DFT results

r²SCAN run on orthorhombic Sr3Al2Ge2 (#71) finished: reflectivity at 450 nm = 46 %, reflectivity at 550 nm = 44 %, reflectivity at 633 nm = 42 %, reflectivity at 650 nm = 42 %
r²SCAN run on hexagonal Ti6IrSe2 (#189) finished: reflectivity at 450 nm = 52 %, reflectivity at 550 nm = 59 %, reflectivity at 633 nm = 62 %, reflectivity at 650 nm = 62 %